Computed values

Task: estimate the r2SCAN result for Ti5Pt4Au in No. 123.
Answer: elastic constant C33 329.7 GPa, elastic constant C44 106.2 GPa, Poisson's ratio (Hill average) 0.327, longitudinal speed of sound in a polycrystal 4.824 km/s, transverse speed of sound in a polycrystal 2.444 km/s and elastic Debye temperature 326.9 K

Task: estimate the HSE06 result for GeSnO3 in No. 160.
Answer: elastic constant C33 147.3 GPa, elastic constant C44 47.22 GPa, Poisson's ratio (Hill average) 0.306, longitudinal speed of sound in a polycrystal 5.777 km/s, transverse speed of sound in a polycrystal 3.055 km/s and elastic Debye temperature 425.6 K

Task: estimate the r2SCAN result for Ti2Co3Si in No. 194.
Answer: elastic constant C33 403.4 GPa, elastic constant C44 60.94 GPa, Poisson's ratio (Hill average) 0.298, longitudinal speed of sound in a polycrystal 7.219 km/s, transverse speed of sound in a polycrystal 3.875 km/s and elastic Debye temperature 561.9 K

Q: What does r2SCAN give for SrCaCr2O8 in I-4m2?
A: The elastic constant C33 is 184.7 GPa, the elastic constant C44 is 29.63 GPa, the Poisson's ratio (Hill average) is 0.345, the longitudinal speed of sound in a polycrystal is 5.549 km/s, the transverse speed of sound in a polycrystal is 2.701 km/s and the elastic Debye temperature is 370.1 K.

Q: What does HSE06 give for ZrSiS4 in No. 141?
A: The elastic constant C33 is 238.7 GPa, the elastic constant C44 is 51.47 GPa, the Poisson's ratio (Hill average) is 0.286, the longitudinal speed of sound in a polycrystal is 6.721 km/s, the transverse speed of sound in a polycrystal is 3.678 km/s and the elastic Debye temperature is 442.2 K.

Q: What does WC give for TlHBr2 in I4/mcm?
A: The elastic constant C33 is 20.47 GPa, the elastic constant C44 is 6.95 GPa, the Poisson's ratio (Hill average) is 0.331, the longitudinal speed of sound in a polycrystal is 2.312 km/s, the transverse speed of sound in a polycrystal is 1.163 km/s and the elastic Debye temperature is 129.6 K.

Task: estimate the PBEsol result for InAlO3 in No. 161.
Answer: elastic constant C33 250.6 GPa, elastic constant C44 93.67 GPa, highest zone-centre vibration of the computed cell 676.3 cm⁻¹, Poisson's ratio (Hill average) 0.263, longitudinal speed of sound in a polycrystal 7.166 km/s and transverse speed of sound in a polycrystal 4.062 km/s

Task: estimate the vdW-DF2 result for LaCuCdAs2 in P3m1.
Answer: elastic constant C33 70.72 GPa, elastic constant C44 11.96 GPa and Poisson's ratio (Hill average) 0.293

Task: estimate the r2SCAN result for Zr3Pt4Sb4 in I-42m.
Answer: elastic constant C33 180.0 GPa, elastic constant C44 57.91 GPa, Poisson's ratio (Hill average) 0.312, longitudinal speed of sound in a polycrystal 4.398 km/s, transverse speed of sound in a polycrystal 2.299 km/s and elastic Debye temperature 268.4 K

Q: What does PBEsol give for Ta3TiC2Ge2 in P3m1?
A: The elastic constant C33 is 305.7 GPa, the elastic constant C44 is 169.7 GPa, the Poisson's ratio (Hill average) is 0.298, the longitudinal speed of sound in a polycrystal is 5.409 km/s, the transverse speed of sound in a polycrystal is 2.904 km/s and the elastic Debye temperature is 403.4 K.

Task: estimate the PBEsol result for Cd2ZnS3 in No. 156.
Answer: elastic constant C33 116.4 GPa, elastic constant C44 17.29 GPa, Poisson's ratio (Hill average) 0.358, longitudinal speed of sound in a polycrystal 4.455 km/s, transverse speed of sound in a polycrystal 2.095 km/s and elastic Debye temperature 247.3 K

Q: What does r2SCAN give for TiPd5Si in No. 123?
A: The elastic constant C33 is 287.1 GPa, the elastic constant C44 is 79.76 GPa, the Poisson's ratio (Hill average) is 0.322, the longitudinal speed of sound in a polycrystal is 5.504 km/s, the transverse speed of sound in a polycrystal is 2.819 km/s and the elastic Debye temperature is 381.8 K.

Task: estimate the HSE12s result for HfTaGe in No. 139.
Answer: elastic constant C33 334.8 GPa, elastic constant C44 92.70 GPa and Poisson's ratio (Hill average) 0.291

Task: estimate the optB86b-vdW result for Ru2NiPtSi2 in No. 123.
Answer: elastic constant C33 364.1 GPa, elastic constant C44 101.2 GPa, Poisson's ratio (Hill average) 0.321, longitudinal speed of sound in a polycrystal 5.676 km/s, transverse speed of sound in a polycrystal 2.912 km/s and elastic Debye temperature 414.2 K

Task: estimate the PBEsol result for Ta3Ti4 in No. 139.
Answer: elastic constant C33 166.9 GPa, elastic constant C44 32.04 GPa, Poisson's ratio (Hill average) 0.420, longitudinal speed of sound in a polycrystal 4.181 km/s, transverse speed of sound in a polycrystal 1.556 km/s and elastic Debye temperature 205.1 K

Task: estimate the r2SCAN result for SrFe2O6 in P63/mcm (remark: not the ground state).
Answer: elastic constant C33 144.4 GPa, elastic constant C44 39.96 GPa, largest spin moment on one atom 2.465 μB, Poisson's ratio (Hill average) 0.315, longitudinal speed of sound in a polycrystal 6.381 km/s and transverse speed of sound in a polycrystal 3.316 km/s

Q: What does r2SCAN give for MgCdTe2 in P-3m1?
A: The elastic constant C33 is 94.82 GPa, the elastic constant C44 is 5.61 GPa, the Poisson's ratio (Hill average) is 0.389, the longitudinal speed of sound in a polycrystal is 3.391 km/s, the transverse speed of sound in a polycrystal is 1.447 km/s and the elastic Debye temperature is 161.4 K.

Task: estimate the r2SCAN result for BaLa5Te8 in I-4.
Answer: elastic constant C33 92.78 GPa, elastic constant C44 21.26 GPa, Poisson's ratio (Hill average) 0.283, longitudinal speed of sound in a polycrystal 3.514 km/s, transverse speed of sound in a polycrystal 1.934 km/s and elastic Debye temperature 198.4 K

Task: estimate the PBEsol+D3(BJ) result for β-InSe (started as P63/mmc).
Answer: elastic constant C33 55.57 GPa, elastic constant C44 12.71 GPa and Poisson's ratio (Hill average) 0.283

Q: What does HSE06 give for Mg5RhAg in No. 123?
A: The elastic constant C33 is 73.06 GPa, the elastic constant C44 is 22.10 GPa, the Poisson's ratio (Hill average) is 0.331, the longitudinal speed of sound in a polycrystal is 4.659 km/s, the transverse speed of sound in a polycrystal is 2.343 km/s and the elastic Debye temperature is 288.9 K.

Q: What does rVV10 give for Ag2IrBr6 in No. 148 (on the lattice of Ag2IrCl6)?
A: The elastic constant C33 is 84.32 GPa, the elastic constant C44 is 26.04 GPa and the Poisson's ratio (Hill average) is 0.394.

Q: What does PBEsol give for Y4PdAu2Zn in No. 166?
A: The elastic constant C33 is 142.9 GPa, the elastic constant C44 is 32.56 GPa, the Poisson's ratio (Hill average) is 0.331, the longitudinal speed of sound in a polycrystal is 3.938 km/s, the transverse speed of sound in a polycrystal is 1.979 km/s and the elastic Debye temperature is 236.3 K.

Q: What does PBEsol give for ZnGeO3 in R32 (on the lattice of NiGeO3)?
A: The elastic constant C33 is 368.2 GPa, the elastic constant C44 is 79.14 GPa, the Poisson's ratio (Hill average) is 0.346, the longitudinal speed of sound in a polycrystal is 7.265 km/s, the transverse speed of sound in a polycrystal is 3.524 km/s and the elastic Debye temperature is 557.0 K.

Q: What does r2SCAN give for RbNa2Ag3P2 in R-3m?
A: The elastic constant C33 is 58.98 GPa, the elastic constant C44 is 21.28 GPa, the Poisson's ratio (Hill average) is 0.296, the longitudinal speed of sound in a polycrystal is 3.522 km/s, the transverse speed of sound in a polycrystal is 1.895 km/s and the elastic Debye temperature is 218.9 K.